Relaxed structures from a DFT study of S on O's site next to Ti on Hf's site in HfO2 (P21/c); on the O site with 3 Hf at a mean 2.08 Å

They can include metastable forms, forms that only their symmetry keeps from distorting, and reference structures, such as a clean host or a free molecule. Many lattices were held, and may come from another functional. Learned potentials proposed many of the starting structures, and made any amorphous part.

A supercell with the defect (47 Hf, 95 O, 1 S and 1 Ti atoms, charge -2, net moment 2 μB), relaxed in HSE06:
144
Lattice="-4.2489 10.3633 -5.2169 4.2489 10.3633 5.2169 11.0918 -5.1816 -5.2374" pbc="T T T"
Hf 7.602 5.221 -8.849
O 6.074 6.457 -7.924
O 6.583 3.764 -7.706
O 6.627 9.032 -7.738
O 8.445 0.823 -7.029
O 3.333 6.021 -7.005
O 8.447 11.212 -7
O 8.312 5.786 -6.806
Hf 5.088 10.136 -6.773
Hf 5.058 4.962 -6.727
Hf 7.337 7.515 -6.374
Hf 7.315 2.345 -6.294
Hf 2.183 7.562 -6.297
O 9.069 3.352 -6.069
O 9.048 8.597 -6.092
O 9.031 -1.744 -6.044
O 3.906 3.433 -6.024
O 3.908 8.632 -6.038
O -1.208 8.651 -6.005
O 10.835 -3.967 -5.358
O 10.859 1.284 -5.366
O 10.848 11.598 -5.358
O 5.739 1.241 -5.337
O 0.627 6.436 -5.33
O 5.722 6.432 -5.334
O 10.827 6.45 -5.324
O 0.692 11.588 -5.345
O 5.739 11.607 -5.349
O 6.219 3.918 -5.126
O 1.099 9.095 -5.096
O 6.22 9.099 -5.132
O 8.04 1.722 -4.408
O 2.93 6.918 -4.412
O 8.011 6.964 -4.408
O 2.969 12.094 -4.431
O 8.013 12.084 -4.425
Hf 9.821 -2.396 -4.162
Hf 9.778 2.797 -4.167
Hf 4.658 7.993 -4.152
Hf 9.758 7.985 -4.159
Hf 9.722 13.117 -4.164
Hf 4.661 13.175 -4.155
Ti -0.211 13.311 -4.152
Hf 4.658 2.807 -4.136
Hf -0.467 7.993 -4.128
S -2.365 12.462 -3.865
Hf 6.879 0.202 -3.686
Hf 12.05 0.226 -3.715
Hf 1.767 5.404 -3.692
Hf 6.879 5.406 -3.727
Hf 11.981 5.411 -3.715
Hf 1.745 10.625 -3.687
Hf 6.86 10.56 -3.712
Hf 11.974 10.558 -3.721
Hf 6.879 15.763 -3.703
O 8.613 4.34 -3.47
O 8.591 -0.893 -3.441
O 3.497 4.343 -3.446
O -1.675 9.482 -3.401
O 3.484 9.5 -3.424
O 8.601 9.515 -3.443
O 3.513 14.697 -3.434
O 8.589 14.666 -3.43
O 5.301 1.332 -2.732
O 10.421 1.342 -2.744
O 0.182 6.508 -2.731
O 5.319 6.526 -2.73
O 10.416 6.522 -2.735
O 5.322 11.699 -2.738
O 10.407 11.663 -2.748
O 5.315 16.893 -2.733
O 5.798 3.839 -2.559
O 0.254 11.641 -2.63
O 5.78 -1.331 -2.492
O 10.904 3.849 -2.526
O 0.679 3.86 -2.507
O 0.659 9.011 -2.509
O 5.797 9.027 -2.509
O 10.892 9.016 -2.503
O 5.799 14.205 -2.501
O 0.797 14.286 -2.433
O 7.62 0.854 -1.827
O 7.614 6.04 -1.82
O 12.712 6.043 -1.82
O 2.495 6.056 -1.797
O 7.61 11.22 -1.81
O 2.566 11.274 -1.818
O 2.542 16.445 -1.812
O 2.489 0.867 -1.745
Hf 9.335 4.966 -1.553
Hf -0.889 15.318 -1.581
Hf 4.23 -0.2 -1.499
Hf -0.897 4.975 -1.528
Hf 4.243 4.96 -1.529
Hf 9.331 10.142 -1.542
Hf -0.91 10.166 -1.52
Hf 4.224 10.152 -1.544
Hf 4.222 15.327 -1.539
Hf 1.373 2.439 -1.086
Hf 6.436 2.387 -1.086
Hf 11.53 2.37 -1.116
Hf 6.436 7.546 -1.087
Hf 1.324 7.574 -1.093
Hf 11.558 7.556 -1.083
Hf 1.316 12.741 -1.102
Hf 6.437 12.731 -1.086
Hf 1.333 17.908 -1.086
O 8.221 3.423 -0.856
O 3.107 3.452 -0.875
O 13.261 3.442 -0.838
O 8.157 8.636 -0.82
O 3.051 8.658 -0.816
O 3.066 13.824 -0.808
O 9.985 6.432 -0.124
O 4.843 6.476 -0.114
O 4.882 11.62 -0.116
O 5.565 4.027 -0.018
O 10.486 3.932 0.098
O 0.197 4.005 0.062
O 0.23 9.145 0.097
O 5.363 9.122 0.116
O 10.458 9.098 0.108
O 0.237 14.271 0.129
O 5.366 14.29 0.111
O 0.204 19.415 0.118
O 7.179 6.913 0.789
O 12.304 6.901 0.798
O 2.013 7.021 0.828
O 2.067 12.089 0.795
O 7.174 12.091 0.823
O 2.06 17.255 0.81
Hf 3.789 8.005 1.08
Hf 8.886 7.992 1.079
Hf 3.788 13.171 1.072
Hf 5.994 5.383 1.515
Hf 6.002 10.585 1.545
O 2.766 4.608 1.726
O 2.628 9.535 1.792
O 7.724 9.504 1.813
O 2.612 14.669 1.801
O 4.48 6.578 2.509
O 4.445 11.715 2.492
O 4.925 9.056 2.735
Hf 3.348 10.151 3.692
